Computed values

compound; space group; case; functional; volume [Å3/atom]
NaInO2 (sodium indate); #166; under 10 GPa; GGA-PBE; 12
Ge2VO4; #135; -; PBE+U; 14
TaNb2N3; #155; -3% biaxial strain parallel to (0001); PET-MAD-S 1.6 (machine-learned potential); 10
InSbNAs; P3m1; -; GGA-PBE; 23